{"compound": "(1 0 0) PdSeS surface", "space_group": "Pca21", "system": "8.8 Å slab", "method": "r2SCAN meta-GGA", "remark": "doubtful: it includes the strain energy of another functional's geometry", "surface energy [J/m2]": 0.50}